First-principles data

1. Ag3Ga2 (space group Pnma): r2SCAN absorption cross section per particle volume (C_abs/V) for a small sphere immersed in water, 400 to 700 nm 11 μm²/μm³, absorption cross section per particle volume (C_abs/V) for a small sphere immersed in water, 700 to 1350 nm 2.0 μm²/μm³
2. C15H11ClO2 (space group P21): r²SCAN+rVV10 VB1–VB2 splitting 0.00 eV